{"compound": "FeNi5", "space_group": "P4/mmm", "system": "(110) surface, 5.2 Å film", "method": "DFT-LDA", "remark": "doubtful: it includes the strain energy of another functional's geometry", "γ_surf [J m⁻²]": 3.19}
{"compound": "Sr₅Ca(010) slab", "space_group": "Pmmn", "system": "18.7 Å thick film", "method": "DFT (r2SCAN)", "mean nearest-neighbour (NN) spacing [angstrom]": 4.109, "z_max − z_min of the slab's atomic positions [angstrom]": 16.61, "minimum nearest-neighbour distance [angstrom]": 4.064}
{"compound": "NbVW₂Si₂C₆", "space_group": "Cm", "method": "DFT (r2SCAN)", "enthalpy of formation [eV per atom]": 0.12}
{"compound": "CoPdGe₄", "space_group": "R3̄m", "method": "r2SCAN+rVV10", "electronic density of states near the Fermi level (within about 0.4 eV) [states/eV per atom]": 0.339}
{"compound": "InGaSeTe", "space_group": "P6₃mc", "system": "two-dimensional (2D) nanosheet, 2 layers thick", "method": "HSE06+D3", "calculated direct band gap [eV]": 1.825}
{"compound": "Pt₂AgZn₂(101) slab", "space_group": "P4/mbm", "system": "10.5 Å thick film", "method": "rev-vdW-DF2", "remark": "doubtful: it includes the strain energy of another functional's geometry", "γ_surf [J m⁻²]": 1.70}
{"compound": "Ca7Pd2Au2", "space_group": "Imm2", "method": "DFT (PBEsol)", "enthalpy of formation [eV per atom]": -0.58}
{"compound": "Cd₂Hg₂SeTe₃", "space_group": "Pmm2", "system": "point defect Bi(Te) (site 1 of 2), 1 of 12 replaced", "method": "DFT (PBEsol)", "remark": "doubtful", "substitutional energy [eV]": 1.41}
{"compound": "AgCuF₆", "space_group": "R3̄", "system": "point defect Au(Cu), 1 of 4 replaced", "method": "DFT (r2SCAN)", "remark": "doubtful: two programs disagree under PBEsol", "substitutional energy [eV]": 1.63}
{"compound": "Cd₂HgS₃(010) slab", "space_group": "Cmc2₁", "system": "3.6 Å thick film", "method": "DFT (r2SCAN)", "E_vac − E_CBM [eV]": 3.88}
{"compound": "SbSe₂", "space_group": "C2/m", "system": "two-dimensional (2D) nanosheet, 4 layers thick", "method": "LDA+SOC", "E_vac − E_CBM [eV]": 4.39}
{"compound": "Ni3AuSb8", "space_group": "R-3", "system": "(0001) surface, 10.9 Å film", "method": "BEEF-vdW", "electronic density of states near the Fermi level (within about 0.2 eV) [states/eV per atom]": 0.604}
{"compound": "CrAsTe(001) slab", "space_group": "P2₁3", "system": "12.5 Å thick film", "method": "hybrid DFT (HSE06)", "magnetic moment [μ_B/atom]": 1.00}
{"compound": "Sn₆B₃O₉Br₂Cl", "space_group": "R3", "method": "DFT (PBEsol)", "volume per atom [Å³ per atom]": 18.5}
{"compound": "SrMg₂Sn₂(100) slab", "space_group": "P4/nmm", "system": "4.7 Å thick film", "method": "DFT (PBEsol)", "workfunction [eV]": 3.43}
{"compound": "MgCd₃Zn₂S₆", "space_group": "P31m", "method": "HSE12", "calculated direct band gap [eV]": 3.058}